{"compound": "a free-standing (001) film of 12 cation layers cut from polar orthorhombic (Pca21) Hf0.5Zr0.5O2", "system": "polar axis c, Hf and Zr in alternate planes, with 2 H2O taken up on each face and 1 × (H⁺ taken off on the positive face and H⁺ added on the negative face) per 26 Å² cell", "method": "r²SCAN+rVV10", "remark": "not checked against measurements", "mean M–(μ_2-O) bond distance on the face with positive bound charge [Å]": 2.02, "mean Bader charge of 2-coordinate oxygen at the positively polarised face [e]": -1.30, "avg. OH–cation bond length (CN 2, positive polar face) [Å]": 2.17, "mean net charge from Bader analysis of OH with 2 cation neighbours on the polarisation's positive face [e]": -0.69}